According to transition-state theory on optB88-vdW//r²SCAN+rVV10 (no better than guessing on published processes), the initial uptake of tricarbonyl(trimethylenemethane)ruthenium after the inhibitor (dimethylamino)trimethylsilane (100 Pa; a full layer wherever it stays) on clean Ru(0001) vs. amorphous Al₂O₃ with 7.2 OH/nm² (precursor at 10 Pa) (remark: r2SCAN+rVV10 missed its lab check on sticking probabilities; first steps on ideal surfaces, not a film's selectivity; one patch of a glass that a learned potential made; the limits are for a further step that takes 1 s or no time; the slab has a lower form; this approach missed its lab check on selectivity; uptake on Ru(0001) is rough) has a lower limit of log10 r_uptake(Ru(0001)) − log10 r_uptake(Al₂O₃) at 150 °C of 14.4 and an upper bound of log_10(r_Ru(0001)/r_Al₂O₃), r = uptake rate, at 150 °C of 18.2.